According to r2SCAN meta-GGA, amorphous InGaZnO4 (cooled at 270 K/ps) (remark: a learned potential made the glass; sensitive to soft modes) has an ionic part of the static dielectric constant of 8.7.
According to r2SCAN meta-GGA, a-InGaZnO_x (In:Ga:Zn = 5:1:6) (remark: a learned potential made the glass; sensitive to soft modes) has an ionic part of the static dielectric constant of 9.7.